Calculated properties

When the reaction SiClF* → SiCl* + F* on Co/Si-terminated CoSi2(110) is calculated with optB88-vdW//rev-vdW-DF2 (remark: not checked against measurements), the reaction energy with each species adsorbed separately is -0.12 eV.